Computed values

Task: estimate the DFT (r2SCAN) result for O-deficient site (V_O) with added Cl close to the a-HfO2/a-In2O3 interface (2.4 Å into the a-In2O3 from interface 1) (remark: one site in one model; shallow levels aren't counted).
Answer: stable defect charge from VBM to CBM of amorphous In2O3 1 e